Calculated properties

Crystal	Symmetry	Method	Bulk elastic modulus [GPa]
NaCa2Mn2V3O12	I41/acd	r²SCAN+U	99
Zn4Se3Cl2	I-4m2	r²SCAN+rVV10	35
Ba12Al14O33	P1	DFT (r2SCAN)	87
Ca3SbN	P63/mmc	DFT (r2SCAN)	54
Cs2NaLuH6	Fm-3m	DFT (r2SCAN)	19
ZnTeO4	P4/m	DFT-PBEsol	78
In2VO5	Pna21	r²SCAN+U	185
CaPbCdF6	P-3m1	r²SCAN+rVV10	91